DFT results

Formula	Case	Functional	Remark	Result
fluorine-on-oxygen substitutional defect in InGaZnO4 (amorphous, low density, 4.75 g/cm³)	O site, original bond lengths Ga–O 1.88 Å, In–O 2.10 and 2.22 Å, Zn–O 2.47 Å, E_F at the CBM, referenced to ½F2 and ½O2	HSE06	a learned potential made the glass; not checked against measurements; one site in one model; may include the glass's own relaxation	formation energy (charge +1) -0.53 eV; formation energy (charge -1) 0.17 eV
HCO adsorbed on Mo/Si-terminated tetragonal MoSi2(110)	-	rev-vdW-DF2	this method missed its lab check	formation energy (against CH4(g), H2O(g) and H2(g)) 0.65 eV
c-CH2CH2CHCHCH/Ir(211)	-	optB88-vdW//rev-vdW-DF2	the same calculation in rev-vdW-DF2 missed its lab check	formation energy (against CH4(g) and H2(g)) 2.76 eV
HfCp(NH) adsorbed on Hf/N-terminated HfN(100)	-	optB88-vdW//rev-vdW-DF2	the same calculation in rev-vdW-DF2 missed its lab check; the program warned about an electronic state	formation energy (against Hf(s), CH4(g), NH3(g) and H2(g)) 2.72 eV
atomic oxygen adsorbed on ruthenium (0001) with oxygen preadsorbed at 3.9 atoms/nm²	1.02 nm² surface supercell	r²SCAN+rVV10//rev-vdW-DF2	the same calculation in rev-vdW-DF2 missed its lab check on clean surfaces	formation energy (against H2O(g) and H2(g)) -0.10 eV; change in adsorption energy from the clean surface (positive if weaker) 0.62 eV
N on O's site in amorphous In-Ga oxide (In:Ga = 3:1)	at an O site originally bonded to Ga at 1.82 Å, In at 2.23 Å, In at 2.24 Å, Fermi level at the conduction band minimum, against ½N2 and ½O2	HISS	a learned potential made the glass; not checked against measurements, and a related check on crystals missed; one site in one model	formation energy (charge +1) 5.46 eV; formation energy (charge -1) 3.77 eV
MoCpN(CO)2 adsorbed on Mo(110)	-	rev-vdW-DF2	this method missed its lab check	formation energy (against Mo(s), CH4(g), H2O(g), NH3(g) and H2(g)) 3.62 eV
N on O's site in amorphous In-Ga-Zn oxide (In:Ga:Zn = 1:4:1)	at an O site originally bonded to Ga at 1.88 Å, Ga at 1.89 Å, Ga at 2.00 Å, Fermi level at the conduction band minimum, against ½N2 and ½O2	r²SCAN	a learned potential made the glass; not checked against measurements, and a related check on crystals missed; a single hole may be bound too weakly; one site in one model; may include the glass's own relaxation	formation energy (charge 0) 4.82 eV